Calculated properties

Li7PaO6 (R3, No. 146) by r2SCAN => calculated energy band gap 3.92 eV
Ba3Y2WO9 (P-3m1) by r2SCAN => bulk modulus 132 GPa
GaBAs2 (I-42d) by r2SCAN+rVV10 => ΔHf -0.18 eV atom⁻¹
Ta2C (Pnnm, No. 58) by PBE => ΔHf -0.58 eV atom⁻¹; vs observed: Ta2C (P-3m1): formation enthalpy -210 kJ/mol (298.15 K)
Be2AlF7 (I4/mmm, No. 139) by r2SCAN => V/N 15.6 A^3/atom
MgBe2Se3 (Cmc21, No. 36) by r2SCAN+rVV10 => V/N 19.7 A^3/atom
AsBr3Cl2 (P63/mmc, No. 194) by r2SCAN+D4 => calculated energy band gap 0.61 eV
SF2 (C2, No. 5) by r2SCAN+D4 => V/N 18.2 A^3/atom
Hg4O2BrF (P-1, No. 2) by HSE06 => calculated minimum direct band gap 2.59 eV
alpha-cristobalite BeF2 (P41212) by r2SCAN => magnetic moment per atom 0.00 μB per atom
KBi3O4F2 (Cm, No. 8) by r2SCAN => ΔHf -1.75 eV atom⁻¹
Ag2Te (P212121) by r2SCAN+rVV10, quasi-harmonic to first order => r²SCAN orientation-averaged coefficient of linear thermal expansion at 300 K 18.4 10⁻⁶/K, Grüneisen γ (300 K, r²SCAN) 1.89